First-principles data

Compound & Space group & Case & Method & Remark & Result \\
\hline
LuAlHF$_{5}$ & I4mm, tetragonal & - & WC & doubtful: it includes the strain energy of another functional's geometry & energy of mixing from LuAlF6 and LuAlH6 in the Fm-3m structure 1.679 meV/atom \\
Hf$_{2}$ZrS$_{2}$Se$_{4}$ & C2/m, monoclinic & nanosheet, layer count 1 & r²SCAN+D3(BJ) & - & calculated smallest direct gap 1.092 eV \\
α-Ta$_{2}$C & - & - & LDA & - & density of states within about 0.4 eV of the Fermi level 0.285 states/eV per atom \\
VCl$_{2}$I & Amm2, orthorhombic & neutral I on the Cl site (I$_{\mathrm{Cl}}$) (site 2 of 3), periodic cell with 32 atoms & rVV10 & - & density of states within about 0.4 eV of the Fermi level 0.606 states/eV per atom; spin polarisation near the Fermi level 89.78 %; net spin moment of the cell 16 μB; largest spin moment on one atom 1.841 μB \\
Bi$_{2}$O$_{2}$Te & I4/mmm, tetragonal & - & HSE06 & - & calculated widest gap near the Fermi level 0.289 eV; calculated gap between filled and empty levels 0.289 eV \\
MgCd$_{4}$Se$_{2}$Te$_{3}$ & Cm, monoclinic & (010) surface plane, 6.7 Å thick film & HSE06 & - & electron affinity 3.55 eV \\
WMo3S2Se6 & P-6m2 & Te substituting for S, 1 in 6 & rev-vdW-DF2 & - & substitution energy 1.12 eV \\
YAsTe & P4/nmm & neutral As vacancy, 48-atom cell & PBEsol & - & density of states within about 0.4 eV of the Fermi level 0.344 states/eV per atom \\